Crystal  Symmetry  Case  Theory  Remark  Equilibrium Ea for Ru-vacancy-assisted diffusion from the ground-state site, Ru-rich [eV]  Activation energy for Ru-vacancy-mediated diffusion at equilibrium under Si-rich conditions, referenced to the most stable site [eV]
cubic ruthenium monosilicide  Pm-3m  solute La atoms, rich limits set by the pure elements or spontaneous vacancies, ignoring other compounds  r2SCAN  this method missed its lab check; this route is in doubt  5.46  4.65